Relaxed structures from a DFT study of these cases:
- a Ga vacancy with added H near the interface of Al2O3 on GaN(0001)
- a Ga vacancy near the interface of Al2O3 on GaN(0001)

They can include metastable forms and reference structures, such as a clean host or a free molecule. Learned potentials proposed many of the starting structures, and made any amorphous part.

A periodic cell (Al52Ga74H5N75O79, charge +3, net moment 1 μB), relaxed in r2SCAN:
285
Lattice="11.4785 0 0 -0.4415 11.47 0 -0.3313 -0.3754 23.6772" pbc="T T T"
N 7.874 5.5 0.044
N 8.758 2.458 0.106
N 2.537 4.016 0.094
N 0.812 10.093 0.05
N 6.553 0.179 0.245
N 0.35 1.7 0.201
N 10.966 4.794 0.158
N 4.759 6.268 0.182
N 6.978 8.558 0.167
N 3.92 9.367 0.224
N 1.695 7.073 0.275
N 10.058 7.841 0.3
N 9.174 10.905 0.273
Ga 5.176 1.49 0.691
Ga 2.169 2.205 0.72
Ga 7.371 3.742 0.68
Ga 10.485 3.014 0.789
Ga 4.324 4.477 0.767
Ga 1.238 5.259 0.828
Ga 9.584 6.019 0.824
Ga 6.567 6.756 0.788
Ga 3.492 7.577 0.847
Ga 5.687 9.837 0.849
Ga 2.559 10.636 0.766
Ga 10.982 11.35 0.804
Ga 8.315 0.738 0.857
Ga 0.352 8.369 0.855
Ga 8.7 9.099 0.893
N 5.192 1.472 2.678
N 2.118 2.232 2.688
N 10.505 3 2.738
N 7.4 3.756 2.681
N 4.314 4.518 2.726
N 6.535 6.814 2.748
N 2.548 10.653 2.728
N 8.295 0.72 2.786
N 1.234 5.296 2.765
N 9.615 6.049 2.774
N 3.443 7.59 2.782
N 0.359 8.363 2.792
N 8.731 9.121 2.822
N 5.656 9.882 2.784
N 10.961 11.406 2.75
Ga 5.644 3.246 3.343
Ga 6.515 0.215 3.377
Ga 3.437 0.969 3.355
Ga 0.359 1.73 3.368
Ga 8.729 2.513 3.377
Ga 2.554 4.009 3.372
Ga 10.946 4.781 3.393
Ga 7.842 5.528 3.37
Ga 4.768 6.302 3.375
Ga 1.677 7.077 3.412
Ga 10.065 7.837 3.407
Ga 6.962 8.597 3.416
Ga 3.874 9.388 3.387
Ga 0.802 10.149 3.413
Ga 9.187 10.918 3.402
N 6.517 0.225 5.337
N 3.421 0.986 5.322
N 0.345 1.745 5.336
N 8.734 2.515 5.341
N 5.637 3.273 5.308
N 2.536 4.037 5.333
N 7.844 5.564 5.331
N 4.757 6.339 5.334
N 3.862 9.407 5.347
N 10.938 4.798 5.351
N 1.66 7.096 5.367
N 10.068 7.859 5.378
N 6.965 8.632 5.37
N 0.785 10.164 5.369
N 9.186 10.931 5.36
Ga 5.184 1.497 5.948
Ga 4.308 4.551 5.936
Ga 11.387 -0.027 5.993
Ga 8.287 0.728 5.963
Ga 2.104 2.26 5.978
Ga 10.502 3.017 5.977
Ga 7.398 3.784 5.952
Ga 1.218 5.312 5.993
Ga 9.607 6.064 5.959
Ga 6.524 6.841 5.964
Ga 3.429 7.617 5.967
Ga 0.36 8.386 5.996
Ga 8.738 9.149 5.964
Ga 5.629 9.913 5.968
Ga 2.546 10.684 5.987
N 8.29 0.721 7.935
N 5.169 1.51 7.903
N 7.398 3.803 7.912
N 4.295 4.58 7.889
N 9.598 6.088 7.941
N 6.532 6.877 7.928
N 3.41 7.644 7.922
N 5.622 9.93 7.935
N -0.091 -0.012 7.973
N 2.089 2.281 7.951
N 10.497 3.031 7.95
N 1.192 5.336 7.964
N 0.355 8.424 7.991
N 8.756 9.166 7.951
N 2.525 10.703 7.964
Ga 6.5 0.258 8.537
Ga 8.718 2.517 8.523
Ga 5.613 3.298 8.494
Ga 4.745 6.368 8.501
Ga 10.07 7.867 8.45
Ga 6.974 8.676 8.518
Ga 3.415 1.018 8.582
Ga 0.338 1.766 8.605
Ga 2.545 4.071 8.556
Ga 10.904 4.818 8.589
Ga 7.829 5.584 8.555
Ga 1.663 7.122 8.617
Ga 3.847 9.421 8.552
Ga 0.78 10.206 8.618
Ga 9.193 10.95 8.583
N 5.596 3.316 10.429
N 4.751 6.407 10.435
N 6.48 0.295 10.491
N 8.702 2.517 10.471
N 2.564 4.084 10.528
N 7.789 5.587 10.536
N 1.671 7.078 10.544
N 7.02 8.734 10.48
N 3.815 9.459 10.525
N 3.396 1.046 10.554
N 0.323 1.792 10.607
N 10.856 4.811 10.59
N 10.214 7.699 10.564
O 0.824 10.488 10.597
N 9.255 10.953 10.583
Ga 7.338 3.765 11.047
Ga 5.156 1.579 11.143
Ga 10.424 3.009 11.122
Ga 4.348 4.629 11.053
Ga 1.199 5.341 11.09
Ga 6.482 6.924 11.058
Ga 3.402 7.66 11.119
N -0.231 8.08 11.108
Ga 5.611 9.987 11.065
Ga 8.237 0.762 11.156
Ga 2.105 2.338 11.18
Ga 8.68 9.294 11.243
Ga 2.581 10.76 11.211
Ga -0.115 0.078 11.347
Ga 9.472 5.9 11.371
H 8.308 0.621 12.685
H 0.238 7.863 12.691
O 6.605 7.428 12.818
O 7.254 3.363 12.865
O 4.756 4.718 12.922
O 1.005 5.146 12.918
O 3.937 7.569 12.894
O 5.418 10.063 12.911
O 4.88 1.768 12.969
O 1.764 2.559 13.02
O 9.206 8.9 12.976
O 10.301 2.959 13.067
O 8.995 6.107 13.194
O 2.552 10.91 13.176
O -0.033 0.029 13.468
Al 5.554 3.235 13.748
Al 0.369 3.667 13.748
Al 8.133 7.646 13.678
O 0.274 7.817 13.686
Al 5.334 8.408 13.83
Al 8.629 2.859 13.874
Al 4.125 6.091 13.857
Al 4.242 10.935 13.931
Al 0.883 6.254 14.336
Al 1.149 11.168 14.272
Al 2.691 2.524 14.521
Al 10.487 8.958 14.452
O 8.559 1.248 14.714
O 2.615 6.075 14.743
O 11.018 5.066 14.795
Al 10.149 0.417 14.875
O 7.008 8.564 14.866
O 4.094 3.48 15.029
Al 9.258 5.648 14.988
O 5.145 6.861 15.042
O 4.308 9.468 14.991
O 5.202 0.589 15.192
O 6.601 2.896 15.222
O 8.887 3.925 15.197
O 9.576 7.549 15.214
O 1.269 3.305 15.341
O 0.588 9.821 15.299
O 9.399 10.201 15.263
O 2.179 0.983 15.371
Al 6.915 1.121 15.583
O 7.53 5.859 15.779
Al 7.921 9.589 15.997
Al 6.51 7.267 16.168
O 10.805 1.349 16.253
Al 7.436 4.091 16.349
O 0.807 6.402 16.373
O 6.99 10.966 16.42
Al 2.548 6.488 16.457
Al 0.989 1.982 16.635
Al -0.129 4.929 16.562
Al 4.094 9.167 16.684
Al 4.337 3.921 16.751
O 2.567 8.237 16.766
Al 4.646 0.876 16.855
Al 0.999 9.171 16.923
O 9.8 5.734 17.032
O 7.944 8.24 17.145
Al 9.578 7.517 17.178
O 6.268 1.455 17.318
O 3.793 2.341 17.38
O 5.923 4.423 17.406
O 3.23 5.187 17.411
O 5.303 8.009 17.352
O 10.82 8.794 17.42
O 0.004 3.437 17.489
O 4.011 10.729 17.549
Al 9.87 2.303 17.689
O 8.615 3.595 17.717
Al 7.275 0.259 18.027
O 1.563 1.385 18.226
O 8.837 0.929 18.259
O 1.596 9.843 18.482
Al 9.095 5.081 18.689
O 9.738 7.256 19.038
Al 3.321 2.319 19.141
Al 5.083 7.649 19.086
Al 10.304 9.234 19.142
Al 5.898 4.61 19.247
Al 1.575 -0.06 19.266
O 2.125 3.688 19.349
O 1.654 6.636 19.331
O 8.713 10.063 19.334
O 5.998 10.788 19.264
O -0.582 10.953 19.285
O 10.596 2.116 19.373
Al 0.315 3.411 19.435
O 10.756 4.921 19.426
Al 2.923 5.318 19.381
O 4.649 5.983 19.405
O 3.767 8.792 19.429
Al 4.172 10.619 19.463
Al 9.914 0.448 19.604
O 3.469 0.563 19.637
O 4.822 3.252 19.716
O 7.58 5.111 19.666
Al 1.966 8.428 19.672
Al -0.2 6.642 19.841
O 6.516 8.051 19.941
Al 7.163 9.626 19.881
O 0.162 8.478 20.11
O 1.616 -0.312 21.15
O 9.299 0.617 21.316
O 6.761 2.093 21.317
O 0.524 3.575 21.328
O 3.032 5.149 21.301
O 4.023 10.592 21.369
O 3.368 2.28 21.502
O 5.825 4.784 21.508
O 2.074 8.613 21.489
Al 5.271 2.937 21.588
O 8.994 3.845 21.579
O 10.793 6.29 21.565
O 7.273 9.726 21.64
Al 3.188 0.438 21.714
Al 7.629 5.117 21.671
O 8.039 6.899 21.72
O 10.047 9.253 21.733
O 4.847 7.628 21.75
Al 0.499 9.563 21.791
Al 8.369 2.124 21.899
Al 2.228 3.649 21.895
Al 6.649 8.048 21.917
Al 10.623 4.503 21.971
Al 4.481 5.889 22.003
Al 3.687 8.977 22.061
Al 8.785 10.48 22.13
Al 9.641 7.516 22.152
H 6.253 -0.233 22.901
H 0.003 1.312 22.857
H 1.367 6.728 22.932
N 5.268 2.87 23.638
N 3.109 0.521 23.665

A periodic cell (Al52Ga74H5N75O79, charge +3, net moment 1 μB), relaxed in r2SCAN:
285
Lattice="11.4785 0 0 -0.4415 11.47 0 -0.3313 -0.3754 23.6772" pbc="T T T"
N 7.884 5.494 0.047
N 8.764 2.454 0.104
N 2.541 4.007 0.101
N 0.82 10.092 0.05
N 6.561 0.176 0.247
N 0.358 1.696 0.201
N 10.975 4.79 0.156
N 4.771 6.264 0.179
N 6.989 8.555 0.167
N 3.935 9.366 0.228
N 1.705 7.07 0.272
N 10.07 7.836 0.286
N 9.182 10.902 0.266
Ga 5.182 1.486 0.691
Ga 2.177 2.196 0.72
Ga 7.377 3.737 0.676
Ga 10.491 3.01 0.782
Ga 4.331 4.473 0.761
Ga 1.247 5.255 0.822
Ga 9.593 6.018 0.815
Ga 6.576 6.754 0.781
Ga 3.503 7.574 0.838
Ga 0.36 8.366 0.845
Ga 5.699 9.835 0.849
Ga 2.566 10.63 0.763
Ga 10.988 11.345 0.798
Ga 8.322 0.734 0.85
Ga 8.713 9.096 0.881
N 5.194 1.467 2.682
N 2.119 2.227 2.692
N 10.506 2.995 2.735
N 7.403 3.75 2.68
N 4.316 4.515 2.726
N 6.537 6.813 2.744
N 2.549 10.648 2.731
N 10.961 11.402 2.749
N 8.296 0.716 2.784
N 1.238 5.293 2.763
N 9.618 6.046 2.772
N 3.446 7.588 2.779
N 0.36 8.36 2.789
N 8.734 9.119 2.817
N 5.66 9.881 2.787
Ga 5.646 3.242 3.338
Ga 6.518 0.213 3.377
Ga 3.439 0.964 3.353
Ga 0.359 1.724 3.364
Ga 8.729 2.508 3.374
Ga 2.557 4.004 3.366
Ga 10.95 4.774 3.379
Ga 7.841 5.522 3.357
Ga 4.771 6.299 3.367
Ga 1.68 7.075 3.403
Ga 10.066 7.836 3.399
Ga 6.964 8.595 3.408
Ga 3.878 9.386 3.382
Ga 0.802 10.146 3.408
Ga 9.186 10.917 3.396
N 6.513 0.224 5.341
N 3.417 0.982 5.323
N 0.34 1.738 5.335
N 8.727 2.511 5.343
N 5.633 3.268 5.306
N 2.534 4.033 5.333
N 10.941 4.788 5.34
N 7.832 5.557 5.32
N 4.758 6.337 5.331
N 3.859 9.406 5.348
N 1.659 7.094 5.366
N 10.06 7.858 5.382
N 6.957 8.633 5.367
N 0.778 10.163 5.369
N 9.176 10.934 5.36
Ga 5.178 1.495 5.948
Ga 4.308 4.547 5.927
Ga 9.597 6.045 5.924
Ga 11.376 -0.031 5.993
Ga 8.277 0.727 5.974
Ga 2.098 2.253 5.972
Ga 10.496 3.009 5.968
Ga 7.391 3.779 5.95
Ga 1.216 5.308 5.98
Ga 6.525 6.841 5.958
Ga 3.433 7.615 5.953
Ga 0.357 8.385 5.981
Ga 8.724 9.155 5.953
Ga 5.623 9.917 5.97
Ga 2.54 10.682 5.984
N 5.152 1.513 7.906
N 2.076 2.275 7.947
N 10.486 3.023 7.942
N 7.384 3.798 7.915
N 4.295 4.581 7.881
N 9.581 6.056 7.894
N 6.534 6.884 7.927
N 3.412 7.641 7.915
N 8.737 9.172 7.948
N 5.608 9.941 7.945
N -0.114 -0.018 7.978
N 8.268 0.721 7.956
N 1.188 5.339 7.967
N 0.338 8.415 7.999
N 2.509 10.697 7.964
Ga 10.031 7.839 8.352
Ga 8.709 2.519 8.529
Ga 5.601 3.296 8.502
Ga 2.548 4.063 8.534
Ga 4.751 6.365 8.489
Ga 6.958 8.687 8.529
Ga 3.835 9.423 8.549
Ga 6.473 0.271 8.564
Ga 3.403 1.014 8.582
Ga 0.323 1.76 8.604
Ga 10.889 4.809 8.567
Ga 7.821 5.577 8.55
Ga 1.669 7.125 8.562
Ga 0.761 10.21 8.621
Ga 9.172 10.949 8.606
N 5.575 3.326 10.441
N 4.772 6.405 10.42
N 6.419 0.332 10.537
N 8.694 2.546 10.483
N 2.566 4.095 10.498
N 7.786 5.583 10.531
N 1.754 7.074 10.55
N 10.063 7.59 10.462
N 6.963 8.762 10.496
N 3.786 9.454 10.524
N 3.374 1.047 10.553
N 0.305 1.785 10.595
N 10.848 4.816 10.564
O 0.825 10.49 10.589
N 9.208 11.007 10.61
Ga 7.317 3.778 11.048
Ga 1.187 5.301 11.049
H 1.11 7.756 10.95
N 10.686 8.441 10.984
Ga 10.43 3.01 11.143
Ga 4.339 4.645 11.074
Ga 6.495 6.921 11.065
Ga 3.505 7.652 11.146
Ga 5.555 10.009 11.08
Ga 8.192 0.819 11.17
Ga 5.081 1.629 11.207
Ga 2.082 2.343 11.161
Ga 2.566 10.763 11.219
Ga -0.12 0.069 11.372
Ga 9.455 5.847 11.418
Ga 8.476 9.471 11.384
H 8.219 0.608 12.696
O 6.583 7.363 12.832
O 7.246 3.375 12.867
O 4.724 4.802 12.921
O 1.018 5.118 12.861
O 3.878 7.528 12.942
O 5.394 9.989 12.928
O 4.629 2.025 13.004
O 1.761 2.561 12.978
O 9.068 8.885 12.986
O 10.324 3.019 13.077
O 9.001 6.056 13.217
O 2.58 10.867 13.163
O -0.002 0.032 13.434
O 0.231 7.882 13.629
Al 8.103 7.577 13.719
Al 5.558 3.356 13.775
Al 0.435 3.67 13.793
Al 8.644 2.882 13.889
Al 5.324 8.313 13.864
Al 3.994 6.058 13.958
Al 4.215 10.784 13.989
Al 0.829 6.37 14.091
Al 1.179 11.152 14.271
Al 2.855 2.486 14.382
Al 10.518 8.894 14.401
O 8.607 1.248 14.69
O 2.441 6.129 14.829
Al 10.187 0.382 14.866
O -0.345 5.174 14.878
O 6.969 8.509 14.885
O 4.128 3.616 15.034
Al 9.3 5.656 15.032
O 4.302 9.377 15.036
O 5.242 0.559 15.099
O 5.101 6.802 15.073
O 6.648 2.891 15.196
O 8.959 3.925 15.217
O 9.53 7.54 15.214
O 9.415 10.165 15.209
O 2.32 0.965 15.309
O 1.384 3.25 15.289
O 0.612 9.875 15.339
Al 6.952 1.094 15.535
O 7.507 5.829 15.721
Al 7.946 9.54 15.966
O 10.876 1.316 16.217
Al 6.49 7.223 16.19
Al 7.466 4.078 16.35
O 7.028 10.94 16.371
Al 1.067 1.985 16.574
Al 2.415 6.469 16.569
Al -0.152 4.979 16.669
Al 4.071 9.119 16.736
Al 4.655 0.859 16.778
Al 4.355 3.96 16.766
O 2.537 8.227 16.799
O 0.748 6.391 16.948
Al 0.981 9.183 16.94
O 9.709 5.728 17.039
Al 9.584 7.524 17.212
O 7.936 8.22 17.154
O 6.287 1.419 17.251
O 3.837 2.342 17.328
O 0.019 3.408 17.447
O 5.959 4.422 17.417
O 5.301 7.974 17.376
O 10.783 8.85 17.416
O 3.265 5.203 17.452
O 4.022 10.73 17.521
Al 9.921 2.273 17.649
O 8.631 3.546 17.716
Al 7.303 0.236 17.976
O 8.871 0.902 18.215
O 1.619 1.379 18.185
O 1.611 9.847 18.498
Al 9.091 5.024 18.691
Al 3.321 2.301 19.067
O 9.775 7.285 19.055
Al 5.097 7.638 19.111
Al 10.319 9.236 19.155
O 6.019 10.793 19.233
Al 1.591 -0.055 19.26
O 2.138 3.669 19.344
Al 5.91 4.593 19.259
O -0.563 10.96 19.297
O 10.619 2.104 19.352
Al 0.332 3.402 19.415
O 10.772 4.913 19.387
Al 2.951 5.299 19.41
O 3.793 8.806 19.426
O 8.729 10.072 19.359
Al 4.191 10.634 19.447
O 4.679 5.973 19.451
O 1.723 6.633 19.465
Al 9.923 0.444 19.592
O 3.486 0.571 19.637
O 4.815 3.241 19.701
O 7.594 5.091 19.675
Al 1.993 8.432 19.691
Al -0.155 6.637 19.814
O 6.535 8.055 19.95
Al 7.171 9.635 19.88
O 0.19 8.486 20.117
O 1.632 -0.296 21.153
O 9.308 0.622 21.31
O 6.764 2.089 21.319
O 0.537 3.567 21.32
O 3.064 5.106 21.321
O 4.052 10.602 21.367
O 3.401 2.27 21.545
O 5.843 4.763 21.513
O 10.807 6.274 21.544
O 2.098 8.645 21.505
Al 5.264 2.923 21.583
O 9.009 3.837 21.578
O 7.276 9.733 21.642
Al 3.208 0.439 21.712
Al 7.643 5.108 21.671
O 8.049 6.891 21.722
O 10.059 9.252 21.731
O 4.86 7.627 21.752
Al 0.515 9.572 21.783
Al 8.374 2.119 21.893
Al 2.241 3.624 21.899
Al 6.665 8.048 21.911
Al 10.639 4.497 21.965
Al 4.502 5.88 21.994
Al 9.661 7.507 22.129
Al 3.712 8.989 22.063
Al 8.796 10.48 22.117
H 6.258 -0.236 22.903
H 0.013 1.307 22.856
H 1.376 6.723 22.928
N 5.278 2.865 23.648
N 3.117 0.512 23.673

A periodic cell (Al52Ga74H5N75O79, charge +3, net moment 1 μB), relaxed in r2SCAN:
285
Lattice="11.4785 0 0 -0.4415 11.47 0 -0.3313 -0.3754 23.6772" pbc="T T T"
N 7.881 5.495 0.044
N 0.816 10.093 0.05
N 8.761 2.456 0.103
N 2.539 4.008 0.097
N 10.971 4.791 0.149
N 6.558 0.176 0.243
N 0.354 1.697 0.198
N 4.769 6.264 0.176
N 6.985 8.554 0.164
N 3.931 9.367 0.226
N 1.702 7.07 0.267
N 10.066 7.837 0.285
N 9.178 10.903 0.266
Ga 5.181 1.487 0.687
Ga 2.174 2.198 0.713
Ga 7.374 3.739 0.674
Ga 8.319 0.736 0.848
Ga 10.488 3.013 0.777
Ga 4.328 4.473 0.758
Ga 1.242 5.255 0.815
Ga 9.59 6.017 0.81
Ga 6.573 6.754 0.78
Ga 3.501 7.573 0.831
Ga 0.357 8.366 0.84
Ga 5.697 9.835 0.844
Ga 2.564 10.631 0.759
Ga 10.984 11.347 0.795
Ga 8.709 9.095 0.877
N 5.196 1.468 2.678
N 2.12 2.228 2.684
N 10.505 2.998 2.731
N 7.402 3.752 2.679
N 4.316 4.515 2.722
N 6.538 6.813 2.744
N 2.55 10.65 2.728
N 10.96 11.404 2.748
N 8.295 0.718 2.782
N 1.235 5.291 2.757
N 9.616 6.046 2.765
N 3.447 7.587 2.771
N 0.36 8.361 2.785
N 8.732 9.12 2.811
N 5.662 9.882 2.782
Ga 3.441 0.969 3.344
Ga 5.647 3.244 3.336
Ga 6.517 0.213 3.374
Ga 0.359 1.731 3.354
Ga 8.729 2.51 3.371
Ga 2.557 4.005 3.36
Ga 10.946 4.778 3.379
Ga 7.843 5.524 3.359
Ga 4.771 6.299 3.362
Ga 1.682 7.072 3.391
Ga 10.062 7.834 3.387
Ga 6.965 8.594 3.407
Ga 3.88 9.383 3.371
Ga 0.802 10.146 3.4
Ga 9.183 10.915 3.389
N 6.514 0.224 5.339
N 3.422 0.989 5.316
N 0.343 1.748 5.326
N 8.731 2.511 5.341
N 5.637 3.271 5.306
N 2.536 4.032 5.325
N 10.935 4.795 5.341
N 7.839 5.561 5.323
N 4.757 6.337 5.325
N 1.663 7.089 5.349
N 3.867 9.403 5.335
N 10.056 7.857 5.363
N 6.963 8.632 5.367
N 0.782 10.164 5.371
N 9.175 10.931 5.354
Ga 5.184 1.499 5.948
Ga 7.396 3.783 5.949
Ga 4.308 4.55 5.926
Ga 9.6 6.059 5.941
Ga 3.431 7.614 5.95
Ga 0.351 8.366 5.949
Ga 11.371 -0.017 5.959
Ga 8.28 0.728 5.968
Ga 2.101 2.257 5.969
Ga 10.497 3.016 5.969
Ga 1.216 5.305 5.975
Ga 6.522 6.839 5.957
Ga 8.732 9.149 5.957
Ga 5.629 9.914 5.965
Ga 2.561 10.685 5.95
N 8.281 0.719 7.949
N 5.161 1.513 7.908
N 2.081 2.274 7.947
N 10.491 3.023 7.944
N 7.395 3.803 7.911
N 4.293 4.582 7.878
N 1.187 5.33 7.945
N 9.59 6.085 7.921
N 6.527 6.878 7.921
N 3.408 7.646 7.905
N 8.748 9.172 7.95
N 5.612 9.935 7.938
N 2.536 10.705 7.948
N -0.107 -0.004 7.961
N 0.34 8.403 7.957
Ga 10.047 7.86 8.434
Ga 0.775 10.196 8.404
Ga 8.712 2.519 8.53
Ga 5.609 3.305 8.497
Ga 2.545 4.069 8.539
Ga 4.739 6.368 8.496
Ga 6.962 8.676 8.517
Ga 6.486 0.262 8.555
Ga 3.411 1.023 8.582
Ga 0.332 1.77 8.61
Ga 10.894 4.816 8.569
Ga 7.824 5.586 8.553
Ga 1.667 7.112 8.586
Ga 3.846 9.412 8.555
Ga 9.182 10.95 8.6
N 5.59 3.333 10.431
N 4.736 6.416 10.426
N 6.442 0.305 10.519
N 8.699 2.522 10.48
N 2.56 4.086 10.503
N 7.798 5.602 10.529
N 1.657 7.091 10.509
N 6.996 8.736 10.474
N 3.8 9.448 10.53
N 3.366 1.035 10.556
N 0.316 1.779 10.613
N 10.844 4.814 10.558
N 10.22 7.698 10.553
N 9.246 10.958 10.602
O 0.795 10.421 10.747
H 0.488 9.449 10.938
Ga 7.338 3.784 11.048
Ga 1.183 5.346 11.032
N -0.209 8.123 11.024
Ga 10.425 3.03 11.134
Ga 4.334 4.645 11.067
Ga 6.471 6.917 11.057
Ga 3.384 7.644 11.139
Ga 5.601 9.979 11.08
Ga 8.209 0.775 11.166
Ga 5.122 1.616 11.176
Ga 2.095 2.355 11.188
Ga 8.639 9.298 11.256
Ga 2.645 10.771 11.267
Ga 9.486 5.921 11.38
Ga 11.284 0.15 11.464
H 8.284 0.618 12.693
O 6.577 7.385 12.818
O 7.258 3.395 12.865
O 4.705 4.774 12.925
O 1.005 5.131 12.85
O 3.861 7.53 12.925
O 5.385 10.003 12.921
O 4.752 1.94 12.966
O 1.769 2.576 13.009
O 9.13 8.879 12.958
O 10.321 3.015 13.073
O 9.005 6.081 13.194
O 2.576 10.897 13.192
O -0.019 0.071 13.456
Al 8.107 7.607 13.691
O 0.268 7.922 13.714
Al 5.557 3.323 13.758
Al 0.405 3.701 13.787
Al 5.308 8.326 13.846
Al 8.641 2.89 13.886
Al 3.991 6.064 13.937
Al 4.231 10.822 13.99
Al 0.838 6.381 14.085
Al 1.169 11.18 14.296
Al 10.5 8.898 14.418
Al 2.767 2.528 14.473
O 8.59 1.26 14.698
O 2.446 6.109 14.826
Al 10.159 0.392 14.893
O -0.36 5.196 14.862
O 6.966 8.522 14.869
O 4.113 3.573 15.037
Al 9.285 5.671 15.009
O 4.299 9.397 15.026
O 5.227 0.573 15.132
O 5.095 6.814 15.053
O 6.639 2.902 15.199
O 8.957 3.937 15.211
O 9.51 7.547 15.214
O 9.395 10.17 15.208
O 2.269 0.996 15.35
O 1.316 3.281 15.321
O 0.595 9.926 15.369
Al 6.938 1.112 15.55
O 7.498 5.834 15.718
Al 7.926 9.547 15.967
O 10.842 1.318 16.247
Al 6.481 7.231 16.171
Al 7.462 4.091 16.345
O 7.019 10.952 16.379
Al 1.021 1.989 16.61
Al -0.162 4.97 16.65
Al 2.412 6.464 16.563
Al 4.06 9.122 16.721
Al 4.65 0.865 16.806
Al 4.355 3.952 16.768
O 2.525 8.228 16.785
Al 0.974 9.191 16.941
O 9.705 5.73 17.037
O 0.751 6.366 16.953
Al 9.569 7.523 17.206
O 7.922 8.225 17.151
O 6.279 1.431 17.272
O 3.823 2.344 17.345
O 5.953 4.424 17.415
O 3.267 5.201 17.447
O 5.289 7.975 17.363
O 10.777 8.841 17.414
O -0.008 3.411 17.467
O 4.014 10.726 17.526
Al 9.893 2.282 17.674
O 8.616 3.558 17.718
Al 7.291 0.239 17.988
O 8.852 0.907 18.237
O 1.596 1.389 18.211
O 1.605 9.847 18.502
Al 9.086 5.04 18.69
Al 3.314 2.307 19.088
O 9.762 7.28 19.052
Al 5.091 7.638 19.099
Al 10.311 9.233 19.151
O 6.008 10.787 19.237
Al 1.582 -0.056 19.267
O 2.13 3.676 19.348
Al 5.906 4.597 19.256
O -0.572 10.957 19.296
O 10.603 2.105 19.369
Al 0.321 3.402 19.422
O 10.757 4.912 19.406
Al 2.945 5.303 19.407
O 4.673 5.975 19.449
O 3.785 8.8 19.427
O 8.722 10.068 19.358
Al 4.181 10.627 19.448
O 1.716 6.634 19.466
Al 9.916 0.441 19.6
O 3.48 0.568 19.636
O 4.813 3.244 19.704
O 7.587 5.097 19.676
Al 1.984 8.43 19.691
Al -0.162 6.635 19.812
O 6.526 8.052 19.945
Al 7.164 9.63 19.878
O 0.18 8.484 20.114
O 1.623 -0.296 21.155
O 9.301 0.619 21.316
O 6.759 2.085 21.318
O 0.531 3.564 21.324
O 3.06 5.11 21.32
O 4.044 10.6 21.366
O 3.392 2.27 21.533
O 5.839 4.765 21.514
O 10.805 6.28 21.547
O 2.089 8.645 21.505
Al 5.264 2.926 21.581
O 9.001 3.838 21.578
O 7.27 9.729 21.641
Al 3.203 0.438 21.709
Al 7.638 5.109 21.668
O 8.046 6.893 21.72
O 10.054 9.253 21.733
O 4.855 7.627 21.753
Al 0.507 9.572 21.782
Al 8.37 2.119 21.892
Al 2.236 3.628 21.895
Al 6.658 8.046 21.909
Al 10.633 4.5 21.957
Al 4.498 5.881 21.991
Al 9.656 7.509 22.129
Al 3.705 8.987 22.06
Al 8.789 10.478 22.118
H 6.256 -0.235 22.899
H 0.008 1.308 22.854
H 1.371 6.723 22.924
N 5.275 2.865 23.644
N 3.115 0.514 23.669
